First-principles data

We ran r²SCAN on HSE06 geometries on C at the O position (CO) in hexagonal lanthanum oxide (charge 0, spin 1, on the O site with 6 La at a mean 2.73 Å, about C2h symmetry, nucleus: La with 6 O at 2.34 to 2.74 Å and 1 C at 2.80 Å, 2.8 Å from the atom with the most spin, mean of 2 alike) (remark: the isotropic part lacks core polarization) and found that its isotropic ¹³⁹La hyperfine coupling a is 11.6 MHz and its axial ¹³⁹La hyperfine coupling b (A∥ = a + 2b) is 7.79 MHz. We ran r²SCAN+rVV10 on r²SCAN geometries on a single Ni interstitial in densified amorphous SiO2 (charge -1, Fermi level at the gap centre, ⟨lowest-energy site⟩ averaged over the simulation cells) (remark: not checked against measurements; the glass is a bond-switching model) and found that its solution energy (against bulk Ni) is 4.47 eV and its solution energy (against a free Ni atom) is -0.38 eV. When one Cl atom on free-standing monolayer 1H-MoS2 with two S vacancies, one in each face and as close as they can be (at the transition state for passing through) is calculated with rev-vdW-DF2 on r²SCAN+rVV10 geometries (remark: bonds of the sheet break open), the net spin moment is 1 μB, the size of the largest atomic moment that opposes the main one (in its PAW sphere) is 0.28 μB and the size of the largest atomic moment (in its PAW sphere) is 0.51 μB. When the gas-phase dissociative electron attachment e⁻ + SeMe(NHtBu) → Se(NHtBu)⁻ + CH3 is calculated with PBE0-D3(BJ)//ωB97X-D3(BJ) (remark: not checked against measurements), the thermochemical threshold energy at 0 K is 0.94 eV.